Calculated properties

DFT-r2SCAN gives CaW₃N₆ (P6₃/mcm, #193) a volume of 13 Å³/atom.
DFT-r2SCAN gives NaMg2Zr5N4 (P-3m1) a bulk modulus of 88 GPa.
r2SCAN+rVV10 predicts that CdBe₄Te₅ (I4̄m2, #119) has a density of 5.31 g/cm³, an energy above competing phases of 34 meV/atom and a cohesive energy of 3.38 eV/atom.
DFT-r2SCAN predicts that LuNiGe (Pnma, #62) has a shear modulus of 69 GPa and a Young's modulus of 176 GPa.
r2SCAN+U (on a learned potential's structures, which DFT didn't relax again where its forces were small, with any size correction from that potential's own relaxations) predicts that MgNiSiO₄ (Imma, #74) (ion: Mg, by: vacancy, directions: 1) (remark: here with no correction for the supercell's size) has a migration barrier for Mg by vacancies along the easiest path of 0.96 eV.
r2SCAN+rVV10 predicts that Li₂TlCa₄InO₈ (Cmmm, #65) has a volume of 13 Å³/atom.
r2SCAN+rVV10 predicts that CsLiSn2 (P-1) has a formation energy of -0.4 eV/atom.
DFT-r2SCAN gives Hf₂Nb₄Ge₃C₄ (P6̄m2, #187) a bulk modulus of 201 GPa.
DFT-r2SCAN gives ZrTeO4 (P21/c) a density of 5.82 g/cm³, an energy above competing phases of 48 meV/atom and a cohesive energy of 5.59 eV/atom.
DFT-r2SCAN gives the (120) surface of LiGaSe2 (Pna21) a surface energy of 0.4 J/m2.
r2SCAN+U gives CuAl₂O₄ (P4₁22, #91) a bulk modulus of 215 GPa.
DFT-r2SCAN predicts that CaGaGeN3 (Cc) has a magnetic moment of 0.0 μB/atom.
r2SCAN+rVV10 predicts that Ta₂PdTe₄ (P3̄m1, #164) has a formation energy of -0.3 eV/atom.
DFT-r2SCAN predicts that ZnAl2S4 (Fd-3m) has a shear modulus of 51 GPa and a Young's modulus of 129 GPa.
DFT-r2SCAN predicts that the (211) facet of Ca₃Pt₂ (P4/mbm, #127) has a surface energy of 0.8 J/m2.
DFT-r2SCAN predicts that the (311) facet of spinel MgSc₂Se₄ (Fd3̄m, #227) has a surface energy of 0.7 J/m2.
HSE06+D3 predicts that Pb4O3Br2 (Pbam) has a theoretical band gap of 2.6 eV.
DFT-r2SCAN gives Sr3Mg4Be2N6 (C2/m) a magnetic moment of 0.0 μB/atom.
DFT-r2SCAN predicts that the (0001) facet of Sc₃PbB₅ (P6̄m2, #187) has a surface energy of 0.4 J/m2.
a learned potential, on a structure that the potential relaxed and DFT didn't predicts that CsAg₆La₄Te₁₀ (Amm2, #38) has a volume by a learned potential, on a structure that it relaxed and DFT didn't of 32.73 Å³ per atom, a formation energy by a learned potential, on a structure that it relaxed and DFT didn't of -0.981 eV per atom and an energy above rivals by a learned potential, on a structure that it relaxed and DFT didn't of 74 meV per atom.
r2SCANh gives Ag₁₅BiAl₁₆Te₈S₂₄ (P1, #1) a magnetic moment of 0.0 μB/atom.
r2SCAN+rVV10 gives Zr2NbTe2 (I4/mmm) a formation energy of -0.8 eV/atom.
RPBE gives the (010) surface of TiRu3Ga3 (Cmcm) (slab: large) an adsorption energy of H by RPBE of -0.01 eV, an adsorption energy of CO by RPBE of -0.29 eV and an adsorption energy of H less that of CO by RPBE of 0.28 eV.
DFT-r2SCAN predicts that Fe₂Cu₂Si (Cmcm, #63) has a shear modulus of 70 GPa and a Young's modulus of 186 GPa.
DFT-HSE06 predicts that Ba₃Cu₂ScInO₅Te₂ (Cmcm, #63) has a theoretical band gap of 2.0 eV.
HSEsol predicts that Ca₃₆N₁₁HTe₁₈ (C2, #5) has a theoretical band gap with spin-orbit coupling of 0.96 eV.
DFT-HSE06 predicts that LiSiSe₂ (P1̄, #2) has a theoretical least direct gap of 2.61 eV and a theoretical band gap with spin-orbit coupling of 2.55 eV.
DFT-r2SCAN predicts that the (111) facet of Y₄RhSe₃ (Cmcm, #63) has a work function of 2.9 eV.
DFT-r2SCAN gives the (0001) facet of Y₃O₂ (P6₃/mmc, #194) a surface energy of 0.7 J/m2.
DFT-r2SCAN predicts that Zr₂Zn₃ (I4/mmm, #139) has a bulk modulus of 105 GPa.
RPBE gives the (105) facet of ZrCu₂P₂ (I4/mmm, #139) an adsorption energy of H by RPBE of -0.10 eV, an adsorption energy of CO by RPBE of -0.93 eV and an adsorption energy of H less that of CO by RPBE of 0.83 eV.
r2SCAN+rVV10 predicts that GeB₃₉P₄₀ (P4̄, #81) has a volume of 12 Å³/atom.